Relaxed structures from a DFT study of these cases:
- N on Si's site with added H near the interface of nitrided SiO2 on Si(001)
- N on Si's site near the interface of nitrided SiO2 on Si(001)

They can include metastable forms and reference structures, such as a clean host or a free molecule. Learned potentials proposed many of the starting structures, and made any amorphous part.

A periodic cell (H6N10O79Si168, charge +1, net moment 1 μB), relaxed in r2SCAN:
263
Lattice="12.1738 0 0 0 12.1738 0 0.1774 0.0424 29.7856" pbc="T T T"
O 0.737 5.766 0.157
O 4.839 9.815 0.183
O 7.193 2.583 0.33
Si 10.677 11.713 0.33
Si 1.593 0.279 0.365
Si 8.743 3.039 0.561
Si 4.014 5.373 0.571
Si 10.742 7.864 0.601
Si 6.335 10.347 0.609
Si 5.756 1.904 0.673
O 1.264 3.403 0.651
Si 8.459 6.979 0.738
Si 3.388 9.255 0.732
Si 0.052 6.329 1.577
Si 9.77 1.248 1.735
Si 1.389 2.198 1.749
Si 10.916 9.863 1.807
Si 4.832 3.651 1.917
Si 8.592 4.95 1.902
Si 3.719 7.269 1.907
Si 7.307 8.625 1.914
Si 6.071 0.02 2
Si 2.39 10.922 1.966
Si 11.619 1.829 3.104
Si 10.54 5.426 3.112
Si 7.995 0.606 3.206
Si 6.717 4.308 3.21
Si 1.805 6.727 3.166
Si 9.135 9.263 3.238
Si 0.568 10.285 3.245
Si 3.05 2.96 3.257
Si 5.512 7.914 3.275
Si 4.209 11.628 3.301
Si 12.179 0.009 4.526
Si 7.359 2.454 4.543
Si 11.038 3.627 4.541
Si 2.392 4.84 4.534
Si 9.829 7.318 4.457
Si 6.118 6.089 4.611
Si 1.221 8.5 4.606
Si 4.832 9.762 4.607
Si 8.524 11.006 4.634
Si 3.677 1.236 4.683
Si 1.812 0.613 5.943
Si 5.542 1.857 5.947
Si 9.195 3.057 5.902
Si 4.239 5.484 5.897
Si 8.004 6.696 5.872
Si 11.581 7.898 5.936
Si 6.684 10.366 5.94
Si 10.376 11.581 5.92
Si 0.62 4.215 5.984
Si 3.008 9.158 5.996
Si 7.332 8.506 7.241
Si 6.083 0.011 7.294
Si 9.751 1.202 7.275
Si 4.888 3.684 7.283
Si 8.588 4.882 7.27
Si 12.203 6.083 7.297
Si 3.659 7.307 7.289
Si 10.945 9.744 7.272
Si 1.216 2.364 7.38
Si 2.364 11.014 7.371
Si 7.927 0.602 8.62
Si 6.736 4.301 8.624
Si 5.512 7.907 8.619
Si 9.145 9.081 8.616
Si 11.557 1.594 8.72
Si 3.064 3.089 8.667
Si 10.423 5.415 8.655
Si 1.828 6.778 8.659
Si 0.455 10.503 8.72
Si 4.262 11.589 8.657
N 11.851 12.043 9.697
Si 8.573 10.937 9.938
Si 3.748 1.274 9.997
Si 7.395 2.466 9.956
Si 11.071 3.566 10.021
Si 2.493 4.952 10.031
Si 6.15 6.12 10.018
Si 9.802 7.273 10.012
Si 1.21 8.632 10.049
Si 4.909 9.745 9.981
H 0.496 0.144 10.302
Si 10.524 11.6 11.078
Si 5.585 1.873 11.316
Si 9.206 3.098 11.326
Si 6.752 10.343 11.325
Si 0.699 4.277 11.383
Si 4.332 5.552 11.405
Si 7.98 6.715 11.39
Si 11.604 7.914 11.398
Si 3.096 9.147 11.386
Si 2.154 0.702 11.575
Si 9.951 1.238 12.514
Si 11.07 9.839 12.646
Si 6.135 12.187 12.626
Si 5.014 3.694 12.682
Si 8.612 4.884 12.741
Si 7.369 8.558 12.733
Si 1.363 2.503 12.778
Si 12.234 6.089 12.755
Si 3.726 7.371 12.821
Si 2.491 10.928 12.796
Si 8.065 0.625 13.784
Si 11.683 1.814 14.031
Si 9.218 9.235 14.025
Si 3.251 3.091 14.064
Si 6.807 4.258 14.105
Si 10.435 5.432 14.126
Si 1.85 6.742 14.141
Si 4.344 11.572 14.062
Si 5.596 7.986 14.191
Si 0.638 10.37 14.179
Si 7.49 2.342 15.288
Si 9.829 7.339 15.337
Si 8.582 11.135 15.29
Si 3.807 1.241 15.396
Si 2.557 4.875 15.388
Si 12.223 0.058 15.526
Si 11.068 3.572 15.478
Si 6.201 6.053 15.492
Si 1.204 8.536 15.59
Si 5.009 9.886 15.563
Si 5.837 1.288 16.583
Si 1.905 0.924 16.741
Si 9.4 2.415 16.667
Si 0.906 3.878 16.705
Si 4.208 5.847 16.733
Si 7.969 7.002 16.702
Si 6.67 11.223 16.682
Si 10.153 12.183 16.696
Si 3.217 8.916 16.808
Si 11.403 8.088 16.88
H 10.818 9.457 16.926
O 3.75 7.386 17.023
O 7.256 8.496 17.011
O 1.422 2.413 17.265
H 5.714 1.897 17.934
O 0.723 4.886 17.967
O 2.352 12.162 18.011
O 9.028 3.219 18.089
O 4.261 5.184 18.223
N 9.99 11.352 18.24
N 7.219 10.808 18.343
N 3.03 9.504 18.448
O 0.434 10.488 18.38
Si 7.06 9.107 18.521
Si 1.972 10.806 18.826
Si 8.439 6.689 19.008
O 5.588 8.746 19.042
Si 8.5 11.673 19.096
Si 11.213 7.474 19.242
Si 11.221 10.587 19.216
O 8.217 1.1 19.278
O 8.158 8.281 19.402
Si 8.396 2.704 19.5
Si 0.856 5.228 19.544
O 7.169 5.837 19.515
Si 4.088 8.752 19.621
Si 3.828 5.603 19.738
N 9.973 6.21 19.667
O 0.453 6.801 19.717
O 6.919 3.292 19.874
O 3.722 7.206 19.946
O 2.361 4.983 20.069
N 10.984 9.025 20.051
O 11.9 4.353 20.304
O 1.972 11.04 20.421
O 11.353 11.712 20.397
Si 6.566 4.74 20.533
O 8.779 11.15 20.608
Si 10.378 4.802 20.706
O 4.97 4.939 20.676
N 9.404 3.303 20.789
O 4.052 9.632 20.985
Si 10.099 11.678 21.43
Si 2.916 10.583 21.654
Si 10.738 9.015 21.792
O 7.353 5.008 21.926
O 9.824 0.902 22.092
O 10.485 5.347 22.249
O 9.421 8.194 22.239
Si 9.302 2.405 22.309
O 3.468 11.949 22.309
O 10.494 10.498 22.432
O 12.037 8.462 22.588
O 2.157 9.711 22.768
O 7.834 2.241 23.02
O 5.837 0.505 23.093
O 10.367 3.015 23.343
Si 7.048 5.642 23.384
Si 10.985 4.491 23.539
O 5.452 5.507 23.471
O 7.427 7.21 23.542
Si 4.298 0.323 23.569
O 0.419 4.436 23.605
Si 0.942 9.099 23.62
Si 8.733 8.166 23.719
Si 6.981 1.234 23.987
O 2.894 5.232 24.003
O 3.846 1.778 24.159
O 8.372 9.65 24.296
O 7.796 4.77 24.527
O 7.925 0.085 24.572
Si 4.368 5.426 24.637
O 1.424 7.9 24.59
O 0.359 10.257 24.575
Si 1.567 4.637 24.714
H 9.657 7.536 24.656
O 4.14 11.401 24.753
O 10.373 5.035 24.928
O 10.278 11.43 25.096
O 6.179 1.962 25.238
Si 8.719 10.991 25.153
Si 4.62 2.462 25.441
O 4.651 4.084 25.504
O 4.51 6.791 25.492
O 1.866 3.29 25.55
Si 8.969 4.632 25.642
Si 11.652 10.902 25.75
O 1.089 5.646 25.86
O 5.344 9.389 25.899
Si 0.882 7.218 25.954
O 11.484 7.435 26.222
Si 4.342 10.65 26.152
O 9.04 3.132 26.252
Si 5.247 7.859 26.464
O 0.34 12.047 26.493
O 2.962 10.002 26.728
O 8.337 10.755 26.707
O 6.723 7.354 26.807
N 3.758 2.042 26.901
O 8.697 5.64 26.854
O 11.253 9.871 26.926
Si 2.273 2.929 27.077
O 1.673 7.775 27.234
O 9.199 8.188 27.262
Si 10.798 8.389 27.324
O 4.84 11.742 27.262
O 10.777 1.483 27.489
Si 8.131 6.999 27.489
Si 9.372 2.258 27.584
O 1.138 2.016 27.741
Si 2.847 8.729 27.735
Si 12.226 0.84 27.761
H 7.244 1.336 27.753
O 4.275 7.945 27.763
N 8.208 1.041 27.855
Si 4.19 0.842 28.049
O 2.319 4.239 28.06
Si 8.414 11.54 28.121
O 9.507 3.305 28.837
O 11.324 8.06 28.807
O 9.834 11.321 28.902
O 2.929 0.404 28.977
O 5.321 1.481 29.016
O 7.271 10.838 29.031
O 7.919 6.774 29.065
H 5.109 5.635 29.208
N 0.191 0.099 29.347
O 2.536 9.162 29.25
Si 2.073 4.691 29.613

A periodic cell (H6N10O79Si168, charge +1, net moment 1 μB), relaxed in r2SCAN:
263
Lattice="12.1738 0 0 0 12.1738 0 0.1774 0.0424 29.7856" pbc="T T T"
O 0.723 5.748 0.164
O 4.828 9.807 0.187
O 7.183 2.563 0.337
Si 10.667 11.71 0.328
Si 1.586 0.266 0.366
Si 8.73 3.03 0.559
O 1.26 3.38 0.641
Si 4 5.366 0.567
Si 10.737 7.859 0.603
Si 6.324 10.341 0.606
Si 5.742 1.895 0.672
Si 8.45 6.976 0.737
Si 3.376 9.247 0.732
Si 0.043 6.32 1.583
Si 9.762 1.243 1.745
Si 1.378 2.19 1.757
Si 10.902 9.859 1.815
Si 4.82 3.65 1.921
Si 8.578 4.942 1.907
Si 3.706 7.258 1.916
Si 7.292 8.617 1.922
Si 6.055 0.011 2.009
Si 2.379 10.913 1.976
Si 11.611 1.821 3.111
Si 10.528 5.413 3.109
Si 7.98 0.599 3.206
Si 6.702 4.303 3.209
Si 1.792 6.72 3.177
Si 9.12 9.257 3.241
Si 3.042 2.955 3.261
Si 5.494 7.913 3.284
Si 0.553 10.283 3.253
Si 4.196 11.618 3.309
Si 7.339 2.453 4.546
Si 9.816 7.302 4.455
Si 12.164 12.179 4.545
Si 11.031 3.624 4.552
Si 2.377 4.83 4.553
Si 6.106 6.083 4.621
Si 1.208 8.494 4.617
Si 4.811 9.756 4.632
Si 8.509 11.001 4.642
Si 3.661 1.233 4.692
Si 9.175 3.052 5.893
Si 4.226 5.482 5.907
Si 7.992 6.688 5.878
Si 11.56 7.878 5.93
Si 10.357 11.571 5.93
Si 1.804 0.608 5.955
Si 5.528 1.851 5.952
Si 0.613 4.187 6.011
Si 2.98 9.17 6.023
Si 6.671 10.365 5.951
Si 7.325 8.502 7.249
Si 6.066 0.01 7.309
Si 9.738 1.215 7.268
Si 4.875 3.679 7.294
Si 8.588 4.875 7.276
Si 12.199 6.075 7.304
Si 3.644 7.308 7.3
Si 10.942 9.718 7.262
Si 1.189 2.331 7.42
Si 2.32 11.02 7.412
Si 7.924 0.593 8.619
Si 6.732 4.294 8.628
Si 5.5 7.911 8.624
Si 9.14 9.078 8.617
Si 3.055 3.079 8.681
Si 10.429 5.385 8.667
Si 1.81 6.799 8.674
Si 0.362 10.587 8.748
Si 4.241 11.602 8.672
Si 11.537 1.463 8.753
N 11.617 11.968 9.515
Si 3.775 1.29 10.031
Si 7.413 2.464 9.959
Si 11.098 3.511 10.008
Si 2.49 4.959 10.031
Si 6.152 6.122 10.017
Si 9.808 7.265 10.006
Si 1.185 8.681 10.036
Si 4.886 9.748 9.986
Si 8.551 10.926 9.953
H 0.955 0.396 10.71
Si 10.563 11.615 10.963
Si 5.613 1.882 11.322
Si 9.23 3.098 11.323
Si 6.731 10.34 11.32
Si 0.707 4.263 11.388
Si 4.331 5.556 11.404
Si 7.983 6.717 11.385
Si 11.605 7.921 11.394
Si 3.073 9.164 11.389
Si 2.117 0.706 11.553
Si 9.989 1.215 12.471
Si 6.156 0.017 12.631
Si 11.084 9.876 12.603
Si 5.033 3.706 12.683
Si 8.629 4.887 12.729
Si 12.244 6.093 12.739
Si 7.378 8.565 12.726
Si 1.418 2.522 12.804
Si 3.731 7.384 12.81
Si 2.53 10.958 12.811
Si 8.107 0.625 13.762
Si 11.709 1.82 14.01
Si 9.242 9.252 13.998
Si 3.28 3.114 14.088
Si 6.828 4.265 14.1
Si 10.448 5.442 14.119
Si 1.857 6.749 14.134
Si 4.371 11.577 14.074
Si 5.603 7.992 14.185
Si 0.655 10.38 14.156
Si 7.516 2.34 15.265
Si 9.841 7.355 15.32
Si 8.603 11.138 15.281
Si 3.835 1.252 15.405
Si 2.573 4.895 15.393
Si 12.24 0.065 15.51
Si 11.081 3.574 15.457
Si 6.215 6.06 15.483
Si 1.216 8.55 15.577
Si 5.031 9.894 15.565
Si 5.87 1.294 16.578
Si 1.92 0.93 16.733
Si 9.419 2.419 16.657
Si 0.916 3.883 16.699
Si 4.222 5.862 16.733
Si 7.983 7.011 16.694
Si 6.693 11.226 16.676
Si 10.173 12.187 16.688
Si 3.232 8.928 16.803
Si 11.415 8.098 16.87
H 10.829 9.466 16.924
O 3.772 7.402 17.027
O 7.262 8.499 17.012
O 1.432 2.419 17.255
H 5.766 1.91 17.927
O 0.72 4.883 17.966
O 2.359 12.171 18.009
O 9.038 3.222 18.08
O 4.28 5.195 18.221
N 10.006 11.361 18.236
N 7.237 10.812 18.338
N 3.044 9.513 18.446
O 0.446 10.489 18.377
Si 7.072 9.112 18.521
Si 1.982 10.814 18.821
Si 8.451 6.693 19.001
O 5.602 8.758 19.052
Si 8.515 11.678 19.09
Si 11.223 7.479 19.232
Si 11.233 10.592 19.212
O 8.231 1.104 19.277
O 8.171 8.284 19.398
Si 8.406 2.708 19.491
Si 0.864 5.232 19.54
O 7.182 5.842 19.513
Si 4.098 8.759 19.619
Si 3.839 5.611 19.734
N 9.984 6.213 19.662
O 0.463 6.805 19.71
O 6.93 3.296 19.867
O 3.732 7.212 19.944
N 10.993 9.027 20.046
O 2.371 4.988 20.06
O 11.911 4.361 20.311
O 1.977 11.045 20.417
O 11.366 11.712 20.398
Si 6.575 4.743 20.525
O 8.791 11.153 20.602
Si 10.386 4.807 20.702
O 4.979 4.944 20.673
N 9.412 3.307 20.784
O 4.053 9.632 20.989
Si 10.11 11.681 21.427
Si 2.915 10.583 21.651
Si 10.738 9.015 21.784
O 7.356 5.006 21.924
O 9.833 0.904 22.091
O 10.484 5.351 22.248
O 9.418 8.198 22.23
Si 9.306 2.405 22.302
O 3.465 11.948 22.311
O 10.499 10.498 22.43
O 12.032 8.457 22.588
O 2.149 9.715 22.766
O 7.836 2.237 23.016
O 5.836 0.504 23.092
O 10.364 3.018 23.343
Si 7.049 5.638 23.38
Si 10.982 4.493 23.536
O 5.453 5.503 23.471
O 7.429 7.205 23.542
Si 4.297 0.321 23.567
O 0.417 4.436 23.603
Si 0.938 9.095 23.616
Si 8.733 8.166 23.71
Si 6.981 1.233 23.983
O 2.894 5.226 24.001
O 3.844 1.776 24.159
O 8.366 9.647 24.292
O 7.795 4.766 24.525
O 7.922 0.084 24.573
Si 4.368 5.421 24.635
H 9.66 7.54 24.648
O 1.423 7.896 24.586
O 0.354 10.246 24.58
Si 1.565 4.633 24.71
O 4.139 11.401 24.754
O 10.372 5.034 24.928
O 10.272 11.422 25.101
O 6.179 1.961 25.237
Si 8.712 10.986 25.151
Si 4.619 2.458 25.44
O 1.86 3.285 25.548
O 4.648 4.08 25.506
O 4.506 6.786 25.493
Si 8.968 4.628 25.638
Si 11.646 10.892 25.752
O 1.089 5.643 25.858
Si 0.88 7.214 25.949
O 5.34 9.384 25.899
O 9.038 3.128 26.25
O 11.482 7.431 26.22
Si 4.338 10.646 26.15
Si 5.243 7.855 26.463
O 0.332 12.039 26.495
O 2.957 9.999 26.727
O 8.327 10.747 26.706
O 6.718 7.35 26.81
N 3.752 2.037 26.899
O 8.692 5.633 26.854
O 11.247 9.866 26.933
Si 2.267 2.923 27.073
O 1.668 7.771 27.232
O 9.196 8.18 27.263
Si 10.795 8.382 27.325
O 4.834 11.735 27.265
O 10.772 1.48 27.496
Si 8.127 6.992 27.487
Si 9.365 2.252 27.58
H 7.237 1.326 27.724
O 1.134 2.007 27.739
Si 2.842 8.725 27.732
Si 12.22 0.834 27.759
N 8.199 1.036 27.847
O 4.27 7.942 27.763
Si 4.18 0.836 28.046
O 2.309 4.233 28.057
Si 8.404 11.535 28.116
O 9.492 3.298 28.837
O 11.318 8.051 28.809
O 9.823 11.321 28.902
O 2.921 0.396 28.977
O 5.309 1.476 29.016
O 7.261 10.834 29.032
O 7.915 6.767 29.064
H 5.097 5.627 29.206
O 2.528 9.157 29.248
N 0.183 0.093 29.35
Si 2.061 4.678 29.612

A periodic cell (H6N10O79Si168, charge +1, net moment 1 μB), relaxed in HSE06:
263
Lattice="12.1738 0 0 0 12.1738 0 0.1774 0.0424 29.7856" pbc="T T T"
O 0.724 5.777 0.176
O 4.871 9.86 0.198
Si 10.699 11.751 0.348
Si 1.608 0.317 0.38
O 7.211 2.615 0.369
Si 8.76 3.071 0.591
Si 4.004 5.401 0.589
Si 10.75 7.911 0.625
Si 6.363 10.384 0.637
Si 5.775 1.93 0.69
O 1.275 3.43 0.692
Si 3.42 9.299 0.732
Si 8.478 7.016 0.762
Si 0.06 6.374 1.586
Si 9.789 1.278 1.761
Si 1.404 2.221 1.78
Si 10.932 9.907 1.834
Si 4.837 3.679 1.923
Si 8.607 4.993 1.925
Si 3.745 7.319 1.901
Si 7.331 8.664 1.946
Si 6.096 0.052 2.033
Si 2.413 10.956 1.975
Si 11.635 1.863 3.127
Si 10.554 5.492 3.13
Si 1.828 6.802 3.144
Si 8.024 0.634 3.242
Si 6.716 4.353 3.207
Si 3.071 2.983 3.283
Si 5.526 7.951 3.29
Si 9.159 9.312 3.271
Si 0.591 10.329 3.262
Si 4.225 11.661 3.322
Si 7.351 2.501 4.528
Si 11.048 3.681 4.53
Si 2.432 4.924 4.48
Si 9.862 7.383 4.502
Si 0.029 0.047 4.552
Si 6.134 6.127 4.621
Si 1.244 8.545 4.618
Si 4.855 9.796 4.627
Si 3.691 1.254 4.723
Si 8.575 11.046 4.691
Si 9.176 3.13 5.864
Si 0.657 4.343 5.892
Si 4.257 5.506 5.9
Si 8.016 6.746 5.88
Si 1.818 0.637 5.987
Si 5.572 1.873 5.969
Si 11.619 7.998 5.99
Si 3.031 9.18 6.009
Si 6.713 10.394 5.958
Si 10.434 11.638 5.989
Si 9.751 1.311 7.243
Si 6.151 0.033 7.324
Si 1.276 2.536 7.253
Si 4.902 3.696 7.292
Si 8.581 4.929 7.267
Si 0.042 6.138 7.291
Si 3.687 7.32 7.297
Si 7.366 8.547 7.264
Si 11.044 9.845 7.405
Si 2.41 11.016 7.41
Si 11.515 2.171 8.462
Si 6.742 4.312 8.627
Si 10.383 5.574 8.634
Si 5.545 7.909 8.628
Si 9.177 9.16 8.641
Si 7.997 0.639 8.65
Si 3.075 3.068 8.66
Si 1.87 6.713 8.656
Si 4.32 11.571 8.654
Si 0.65 10.414 8.928
H 12.112 0.409 9.664
Si 3.57 1.169 9.976
Si 7.317 2.451 9.962
Si 10.977 3.786 10.011
Si 2.496 4.899 10.036
Si 6.152 6.113 10.027
Si 9.789 7.361 10.03
Si 4.961 9.734 9.996
Si 8.712 11.001 9.988
Si 1.297 8.483 10.104
N 0.202 11.772 10.271
Si 1.707 0.375 11.292
Si 5.459 1.8 11.287
Si 9.17 3.062 11.306
Si 6.827 10.342 11.322
Si 10.702 11.501 11.265
Si 0.669 4.245 11.368
Si 4.332 5.508 11.406
Si 7.986 6.697 11.395
Si 11.626 7.863 11.427
Si 3.159 9.071 11.414
Si 9.956 1.209 12.518
Si 1.251 2.325 12.618
Si 6.106 12.152 12.609
Si 4.982 3.632 12.663
Si 8.596 4.842 12.739
Si 7.365 8.529 12.736
Si 12.228 6.029 12.776
Si 3.74 7.303 12.847
Si 11.068 9.717 12.764
Si 2.429 10.85 12.757
Si 8.043 0.596 13.754
Si 3.161 2.968 13.937
Si 11.654 1.782 14.04
Si 4.29 11.525 14.01
Si 6.78 4.21 14.087
Si 10.417 5.381 14.134
Si 1.84 6.689 14.149
Si 9.187 9.161 14.072
Si 5.596 7.941 14.195
Si 0.643 10.292 14.225
Si 3.768 1.189 15.344
Si 7.48 2.302 15.268
Si 2.53 4.768 15.32
Si 8.562 11.105 15.267
Si 9.804 7.273 15.366
Si 11.059 3.532 15.486
Si 6.189 6.004 15.484
Si 4.967 9.842 15.531
Si 12.209 12.188 15.516
Si 1.193 8.464 15.617
Si 5.804 1.248 16.527
Si 6.645 11.187 16.644
Si 1.889 0.878 16.724
Si 9.385 2.369 16.654
Si 0.901 3.824 16.695
Si 4.183 5.768 16.693
Si 7.94 6.951 16.716
Si 10.136 12.146 16.675
Si 3.202 8.846 16.804
Si 11.38 8.056 16.886
H 10.813 9.434 16.903
O 3.72 7.308 16.971
O 7.232 8.453 16.997
O 1.413 2.362 17.257
H 5.664 1.854 17.877
O 0.747 4.853 17.942
O 2.353 12.103 17.976
O 9.021 3.181 18.071
O 4.222 5.126 18.19
N 9.981 11.318 18.217
N 7.21 10.783 18.302
N 3.021 9.448 18.439
O 0.431 10.446 18.379
Si 7.047 9.083 18.498
Si 1.972 10.762 18.812
Si 8.421 6.668 19.014
O 5.578 8.741 19.032
Si 8.489 11.649 19.063
O 8.21 1.075 19.249
Si 11.194 7.451 19.24
Si 11.21 10.556 19.2
O 8.142 8.262 19.385
Si 8.39 2.676 19.484
Si 0.848 5.201 19.517
O 7.166 5.813 19.54
Si 4.084 8.715 19.616
Si 3.819 5.559 19.71
N 9.959 6.191 19.66
O 0.435 6.769 19.69
O 6.918 3.265 19.864
O 3.74 7.162 19.915
N 10.972 9.001 20.046
O 2.348 4.963 20.058
O 11.886 4.325 20.262
O 1.993 11.02 20.401
O 11.344 11.689 20.369
Si 6.557 4.704 20.536
O 4.957 4.89 20.645
O 8.77 11.135 20.576
Si 10.374 4.779 20.687
N 9.394 3.288 20.773
O 4.038 9.585 20.983
Si 10.088 11.668 21.395
Si 2.92 10.561 21.646
Si 10.731 9.015 21.787
O 7.32 4.97 21.941
O 9.819 0.894 22.049
O 10.502 5.317 22.227
Si 9.306 2.391 22.294
O 9.423 8.195 22.252
O 3.482 11.92 22.305
O 10.476 10.499 22.409
O 12.032 8.485 22.59
O 2.151 9.709 22.766
O 7.849 2.223 23.023
O 5.832 0.516 23.077
O 10.38 2.994 23.321
Si 7.031 5.644 23.383
Si 10.981 4.473 23.531
O 5.433 5.55 23.461
O 7.435 7.205 23.528
Si 4.301 0.311 23.565
O 0.412 4.435 23.636
Si 0.928 9.126 23.624
Si 8.732 8.167 23.727
Si 6.976 1.228 23.979
O 2.883 5.266 24.016
O 3.835 1.756 24.167
O 8.373 9.643 24.322
O 7.763 4.781 24.543
O 7.896 0.068 24.574
Si 4.364 5.442 24.636
O 1.385 7.937 24.615
O 0.354 10.305 24.556
Si 1.565 4.66 24.732
H 9.652 7.533 24.666
O 4.167 11.393 24.752
O 10.339 5.027 24.901
O 10.264 11.445 25.089
O 6.173 1.963 25.221
Si 8.71 10.995 25.166
Si 4.617 2.463 25.431
O 4.654 4.083 25.466
O 4.526 6.788 25.516
O 1.887 3.323 25.57
Si 8.948 4.649 25.645
Si 11.641 10.925 25.74
O 1.092 5.673 25.873
O 5.347 9.395 25.926
Si 0.869 7.241 25.979
Si 4.35 10.663 26.163
O 9.034 3.163 26.283
O 11.473 7.423 26.268
Si 5.245 7.866 26.487
O 0.312 12.063 26.506
O 2.969 10.019 26.731
O 8.35 10.79 26.729
O 8.69 5.669 26.849
N 3.779 2.072 26.913
O 6.715 7.37 26.855
O 11.247 9.874 26.893
Si 2.289 2.95 27.093
O 1.663 7.812 27.25
O 9.193 8.206 27.274
Si 10.79 8.41 27.339
O 4.831 11.765 27.267
O 10.795 1.536 27.51
Si 8.132 7.016 27.511
Si 9.384 2.295 27.612
O 1.158 2.021 27.733
Si 2.846 8.755 27.744
Si 12.23 0.865 27.771
H 7.265 1.361 27.79
O 4.26 7.952 27.773
N 8.23 1.072 27.883
Si 4.207 0.872 28.063
O 2.321 4.245 28.093
Si 8.442 11.573 28.142
O 11.309 8.13 28.83
O 9.518 3.335 28.868
O 9.866 11.36 28.915
O 2.95 0.456 29.002
O 5.345 1.496 29.034
O 7.95 6.794 29.089
O 7.313 10.875 29.07
H 5.093 5.646 29.22
O 2.562 9.208 29.256
N 0.207 0.138 29.363
Si 2.067 4.711 29.639
